amorphous Ga-Zn oxide (Ga:Zn = 1:1), O atom (bonded to 2 Ga and 1 Zn; 2.93 Å from the defect) at an O vacancy (charge 0; the missing O was bonded to 2 Ga and 1 Zn; nearest metals Ga at 1.5 Å, Ga at 1.7 Å, Zn at 2.5 Å, Ga at 3.5 Å and Ga at 3.8 Å) by HSE06 on r²SCAN geometries (remark: such values missed their lab check; a learned potential made the glass) => oxygen-17 quadrupolar coupling C_Q 5.06 MHz
GaAl7N8 (Cm, No. 8), calcium-for-gallium substitution, an ordered alloy by r²SCAN with HSE06 band edges + a polaron self-interaction correction (remark: the host's gap may be too narrow; this method missed its lab check) => (-/0) acceptor level above the valence band 1.42 eV, (-/0) acceptor level below the conduction band 3.81 eV
intergranular diffusion of hydrogen along the Σ3(112)[1-10] symmetrical tilt boundary of bcc tungsten by RPBE (remark: the same calculation in r2SCAN missed its lab check) => Ea along [1-10], with any defect formation energy included 0.49 eV, Ea along [11-1], with any defect formation energy included 0.54 eV, activation energy difference relative to bulk diffusion, along the easiest direction 0.29 eV, activation enthalpy of s·δ·Dgb relative to volume diffusion, lowest-energy direction -0.31 eV
a Si dangling bond (backed by two Si and one O) near the interface of HfSiO4 on Si(001), 0.7 Å into the Si from interface 1, the upper (001) face of Si against HfSiO4, total charge 0, reaction: Si• + HF → Si-F + H by LC-ωPBE + transition-state theory with a kT/h prefactor (remark: one path at one site in one model; the released atom ends up bonded, not free; not checked against measurements) => order of magnitude, log10(k/s⁻¹), of the forward rate with zero-point vibrational energy correction at 125 °C -2.9, order of magnitude, log10(k/s⁻¹), of the forward rate with zero-point vibrational energy correction at 400 °C 3.8, common logarithm of the zero-point-corrected back-reaction rate in s⁻¹ at 125 °C -15.1, common logarithm of the zero-point-corrected back-reaction rate in s⁻¹ at 400 °C -3.5
gaseous CrO2(OEt)2, name: diethoxodioxochromium by r²SCAN-D4//ωB97X-D3(BJ) (remark: not checked against measurements; the double hybrid and the other functionals disagree; the ion is at best metastable) => ionization energy (adiabatic) 9.53 eV
one added water molecule (whole or as two hydroxyls) in amorphous In-Zn oxide (In:Zn = 2:1), mean over sites beside voids, Fermi level at the conduction band minimum, against water vapour by HSE06 (relaxed in HSE06) (remark: a learned potential made the glass; not checked against measurements, and a related check on crystals missed; without dispersion) => E_f at q = 0, two OH groups -1.13 eV, E_f at q = 0, intact molecule -0.50 eV
GaAs (F-43m), ordered alloy with Te on 1 of 8 As sites, neutral Ga8As7Te cell of symmetry F-43m, in tension along [111], other stresses relaxed by r2SCAN (remark: on a k-mesh that may miss the band edges) => calculated band gap at 0% tensile strain (highest occupied to lowest unoccupied level, zero if the solute adds carriers) 0.00 eV, calculated band gap at 1% tensile strain (highest occupied to lowest unoccupied level, zero if the solute adds carriers) 0.00 eV, calculated band gap at 2.5% tensile strain (highest occupied to lowest unoccupied level, zero if the solute adds carriers) 0.00 eV, calculated band gap at 5% tensile strain (highest occupied to lowest unoccupied level, zero if the solute adds carriers) 0.00 eV, calculated band gap at 7.5% tensile strain (highest occupied to lowest unoccupied level, zero if the solute adds carriers) 0.00 eV, calculated band gap at 10% tensile strain (highest occupied to lowest unoccupied level, zero if the solute adds carriers) 0.00 eV
a-InGaZnO (In:Ga:Zn = 1:1:4), O atom (bonded to 2 In and 1 Ga; 3.36 Å from the defect) at an O vacancy with one H 4.2 Å away (charge -1; as H on metal; the missing O was bonded to 4 Zn; the metals nearest to the vacant site are Zn at 1.5 Å, Zn at 1.7 Å, In at 2.1 Å, Zn at 2.7 Å and Zn at 3.3 Å) by LAK on r²SCAN geometries (remark: such values missed their lab check; a learned potential made the glass; it may ionize in a larger cell; metals trap two of the electrons, and in HSE06 such forms are almost never as stable as charge +1) => oxygen-17 quadrupolar coupling C_Q 4.42 MHz
Si impurity at the Σ27 (115)/[1-10] symmetric tilt grain boundary in fcc Cu, substituting for Cu, 1.0 solute atoms per nm² by r2SCAN (remark: may depend on the cell's size) => minimum Si-Cu distance 2.38 Å, Bader charge on the silicon solute 0.11 e, expansion normal to the boundary relative to the clean boundary -0.01 Å
α-AlF3(01-12) plus one AlF3 unit, ligand transfer F* + Ga(NMe2)3 → NMe2* + GaF(NMe2)2, which hands NMe2 to the added Al atom (originally bonded to 5 F), 1.92 nm² cell by HSE06-D3(BJ)//r²SCAN+rVV10 (remark: r2SCAN+rVV10 missed its lab check on barriers; a higher saddle may lie on the way; the saddle may be that of another motion) => activation barrier relative to the adsorbed state 1.51 eV, ΔETS (relative to the separated reactants) -0.60 eV, Ea,rev (from the adsorbed products) 1.55 eV
(Mg, Si)-codoped Al0.67Sc0.33N in the rocksalt structure (2.08% and 2.08% of cation sites, respectively), stress-free, one quasi-random Al30Sc16SiMgN48 cell by r²SCAN+rVV10 => mean Bader net atomic charge on aluminum 2.52 e, mean Bader net atomic charge on scandium 1.89 e, mean Bader net atomic charge on magnesium 1.71 e, mean Bader net atomic charge on silicon 3.09 e, mean Bader net atomic charge on nitrogen -2.31 e
monoclinic HfO2, pair made of a titanium-for-hafnium substitution and a calcium-for-hafnium substitution, charge -1, spin 1/2, about C1 symmetry, nucleus: O with 1 Ti at 1.87 Å, 1 Hf at 2.12 Å and 1 Ca at 2.53 Å, 2.16 Å from the atom with the most spin by PBEsol on HSE06 geometries (remark: this charge is never the stable one) => ¹⁷O A_iso -33.0 MHz, A_dip(¹⁷O) (A∥ = A_iso + 2A_dip) -56.4 MHz, ¹⁷O quadrupole coupling constant -5.41 MHz, net spin within the atom's Voronoi cell 0.369 electrons
vitreous La2O3, reaction La-O + H2 → La-H + H-O of one molecule with one La-O bond, at one 2.44 Å bond picked for a low transition state, with the attacked La bonded to 6 O, and the leaving O to 4 La at angles of 90°, 119° and 137° to the bond by r²SCAN+rVV10 (remark: a learned potential made the glass; other bonds change too; the attacked bond doesn't fully break) => ΔE_ZPE for the reaction (starting from the free gas and the empty glass) 0.18 eV
gaseous YH3, name: yttrium trihydride by binary-encounter-Bethe (BEB) theory on G0W0 levels//ωB97X-D3(BJ) (remark: not checked against measurements) => σ_max (total electron-impact ionization) 7.14 Å², peak position of the electron-impact ionization cross section 54 eV
Mo(110)/monoclinic HfO2(010)/Mo(110) heterostructure with 5.6 added O atoms per nm² and Ge replacing one Hf atom, 2.8 Å from the electrode's outer plane at interface 1, at a site bonded to 7 O, 9.4×10¹³ per cm² by PBEsol (remark: one site in one model; includes another atom's leaving its site) => defect-to-electrode electron transfer (Bader charge analysis) -0.81, Bader charge of the Ge atom 1.33 e
6-atom Nb nucleus on a Ti(0001) substrate, lowest form found, unreacted with the surface by PBEsol (remark: the same calculation in r2SCAN+rVV10 missed its lab check; the program warned about an electronic state; the slab's magnetism may be an artefact) => Eb/n relative to isolated adatoms (positive = attractive) 0.95 eV, detachment energy of one atom to an isolated adatom 1.14 eV, E_f/atom, referenced to the bulk metal 0.64 eV, energy released per atom on forming the adsorbed cluster from free gas-phase atoms (positive if exothermic) 7.06 eV, energy to split into supported clusters of 4 and 2 atoms 1.15 eV, energy to split into supported clusters of 3 and 3 atoms 0.79 eV
GaN, pair made of the nitrogen self-interstitial and a scandium-for-gallium substitution, charge +2, spin 1/2, about Cs symmetry, nucleus: N with 3 Ga at 1.92 to 1.96 Å and 1 Sc at 2.03 Å, 2.8 Å from the atom with the most spin, mean of 2 alike by DD-PBE0 on HSE06 geometries => isotropic part of the nitrogen-14 hyperfine tensor 2.51 MHz, axial part b of the ¹⁴N hyperfine interaction (A∥ = a_iso + 2b) 1.07 MHz, ¹⁴N nuclear quadrupole coupling constant -2.12 MHz, net spin within the atom's Voronoi cell 0.018 electrons
4H-SiC (P6_3mc, No. 186), pair made of the carbon self-interstitial and a scandium-for-silicon substitution, on the quasi-cubic site of Si, net spin 1 μB at charge 0 and 0 μB at charge -1, in a metastable form at charge -1 by HISS (remark: such values missed their lab check) => Franck–Condon relaxation energy in charge state 0 after a vertical transition from charge state -1 0.64 eV, dimensionless Huang–Rhys coupling constant S for the defect relaxing in charge state 0 from its charge -1 geometry 9.8, 1D effective phonon energy ħΩ, charge 0, 0/-1 CCD 61 meV, Franck–Condon relaxation energy in charge state -1 after a vertical transition from charge state 0 0.63 eV, dimensionless Huang–Rhys coupling constant S for the defect relaxing in charge state -1 from its charge 0 geometry 9.3, 1D effective phonon energy ħΩ, charge -1, 0/-1 CCD 63 meV
bare TiN (100) substrate, In atom (in C2H6In; bonded to 2 C, and to N and Ti of the surface) of the adsorbed product of the step InMe3 → InMe2* + Me*, coverage 0.86 per nm² by r²SCAN+rVV10 (remark: the product may have lower forms) => shortest In-C bond distance 2.25 Å, length of the longest indium–carbon bond 2.26 Å, indium–nitrogen bond distance to the surface 2.45 Å, indium–titanium bond distance to the surface 2.79 Å, height along the surface normal, measured from the adsorbate-free slab's topmost heavy atom 2.3 Å
amorphous indium-zinc oxide (5:1 In:Zn), Zn atom (bonded to 4 O; 3.24 Å from the defect) at interstitial H (charge -1; as a hydroxyl; nearest metals In at 2.4 Å, In at 2.7 Å, In at 2.8 Å, In at 2.8 Å and Zn at 3.2 Å) by HSE06 on r²SCAN geometries (remark: such values missed their lab check; a learned potential made the glass; it may ionize in a larger cell; metals trap two of the electrons, and in HSE06 such forms are almost never as stable as charge +1; includes a lasting rearrangement of the glass) => ⁶⁷Zn C_Q -24.0 MHz
amorphous In-Ga oxide (In:Ga = 3:1), O atom (bonded to 4 In at 2.14 to 2.33 Å), defect-free, quenched sample 8 by r2SCAN (remark: such values missed their lab check; a learned potential made the glass) => oxygen-17 quadrupolar coupling C_Q 1.22 MHz, ηQ 0.66
rearranged form of amorphous Si3N4 with F and NH, one impact of a neutral 5 eV O atom, incident along the normal, aimed at a point 0.1 Å from the highest Si atom, on a line that passes 0.69 Å from F 0.6 Å above the top and 0.10 Å from Si 0.8 Å below the top, slab at 0 K, depths below the host's highest atom, negative above it by r²SCAN molecular dynamics (remark: one trajectory, not a mean; a learned potential made the glass) => distance between the projectile and the closest atom at time 1.2 fs 2.86 Å, distance between the projectile and the closest atom at time 9.3 fs 2.26 Å, distance between the projectile and the closest atom at time 17.4 fs 1.71 Å, distance between the projectile and the closest atom at time 29.9 fs 1.52 Å, distance between the projectile and the closest atom at time 44.9 fs 2.12 Å, distance between the projectile and the closest atom at time 56.9 fs 1.70 Å
reactant complex of the gas-phase abstraction Ru(cymene)(tmm) + CH3 → Ru(cyclo[C(CH(CH3)2)CHCHC(CH2)CHCH])(tmm) + CH4, doublet; cymene: p-cymene, tmm: trimethylenemethane by PW6B95-D3(BJ)//ωB97X-D3(BJ) (remark: not checked against measurements) => enthalpy at 298 K with respect to the infinitely separated reactants -5.6 kJ/mol
amorphous form of ZrF4, reaction Zr* + CO(g) → Zr(CO)* at a top Zr atom (originally bonded to 6 F), 1.39 nm² cell by RPBE//r²SCAN+rVV10 (remark: not checked against measurements; one site of one small amorphous model) => reaction energy of ligand uptake 0.18 eV